| compound | symmetry | functional | result |
|---|---|---|---|
| monoclinic ordered Pb4CdTe1.5S0.5Se3 | Pm, #6 | DFT-PBEsol | average bond length from S to its 6 closest atoms 2.906 Å; average bond length from Te to its 6 closest atoms 3.152 Å |
| La4PdPSeS | P2/m | DFT-r2SCAN | average bond length from S to its 6 closest atoms 2.998 Å; average bond length from Se to its 6 closest atoms 3.086 Å |
| monoclinic Cd3Pb4S3Se4 | Cm, #8 | DFT-PBEsol | average bond length from S to its 6 closest atoms 2.889 Å |
| monoclinic Sc6S5 | C2/m, #12 | DFT-r2SCAN | average bond length from S to its 6 closest atoms 2.569 Å |
| Ba8Pd4Te3S | C2/m | DFT-HSE06 | average bond length from S to its 6 closest atoms 3.326 Å; average bond length from Te to its 6 closest atoms 3.405 Å |
| monoclinic Sc3AsS | P2_1/m, #11 | DFT-r2SCAN | average bond length from S to its 6 closest atoms 2.565 Å |